Computed values

Compound, Space group, Case, Method, Remark, Highest-frequency Γ mode without LO–TO splitting [cm-1]
Ti3Pt3GeSi2, Imm2, -, DFT-r2SCAN, without LO-TO splitting, 364
triclinic Hf2TiSe3S3, P1, pressure: 6 GPa, r2SCAN+D3(BJ), without LO-TO splitting, 344
CdHfN2, I41/amd, -, DFT-PBEsol, without LO-TO splitting, 515
cubic K2YO6I, Fm-3m, -, DFT-PBEsol, without LO-TO splitting, 780
Co2FeAl, Fm-3m, -1% biaxial strain in the (001) plane, DFT-PBEsol, without LO-TO splitting, 367
monoclinic ScYO3, P21/m, -, DFT-r2SCAN, without LO-TO splitting, 667
KBa2BiO5, Immm, "-3% biaxial strain in the (010) plane, other dimensions held", DFT-PBEsol, without LO-TO splitting, 654
monoclinic Sb2Ga2S5Se, C2, -, SevenNet-l3i5 (machine-learned potential), without LO-TO splitting, 359
tetragonal ScAl2N3, I-4m2, -, GAM, without LO-TO splitting, 726
rhombohedral Zn5S3SeTe, R3m, -, MACE-MPA-0 (machine-learned potential), without LO-TO splitting, 309
rhombohedral LuZn3InO6, R3m, -, SevenNet-l3i5+D3(BJ) (machine-learned potential), without LO-TO splitting, 689
Ca2V2O7, P-1, -1% biaxial strain in the (001) plane, DFT-r2SCAN, without LO-TO splitting, 953
tetragonal Ba2GaO3Cl, P4/nmm, -, DFT-PBEsol, without LO-TO splitting, 590
monoclinic Ge4SSe2Te, C2/m, -, PET-OMAD-S (machine-learned potential), without LO-TO splitting, 181
orthorhombic AuCuS, Cmcm, lattice parameters set to AgCuS values, MACE-MPA-0 (machine-learned potential), without LO-TO splitting, 322
K2LaAgI6, P-3m1, -, DFT-HSE06, without LO-TO splitting, 144